Simulation summary

crystal	case	theory	remark	result
PH adsorbed on Si-terminated NiSi2(111)	-	rev-vdW-DF2	-	shortest P–Si bond length between adsorbate and surface 2.37 Å; shortest P–Ni bond length between adsorbate and surface 2.38 Å; length of the P–H bond in the adsorbed state 1.44 Å
PF* on mixed Ru/Si-terminated RuSi(110) (CsCl structure)	-	rev-vdW-DF2	-	shortest P–Si bond length between adsorbate and surface 2.24 Å; shortest P–Ru bond length between adsorbate and surface 2.28 Å; length of the F–P bond in the adsorbed state 1.61 Å
PH₃ on an initially clean (100) surface of Si₀.₅Ge₀.₅ with tilted (buckled) dimers in a p(2×2) arrangement	0.82 intact molecules per nm²	r²SCAN+rVV10	one random arrangement of the alloy	shortest bond from adsorbate P to surface Si 2.29 Å; largest-magnitude change in P-H bond length on adsorption (signed) -0.011 Å
atomic P adsorbed on Si-terminated MnP-type RhSi(011) (axes b < a < c)	-	rev-vdW-DF2	-	shortest P–Si bond length between adsorbate and surface 2.25 Å; shortest P–Rh bond length between adsorbate and surface 2.49 Å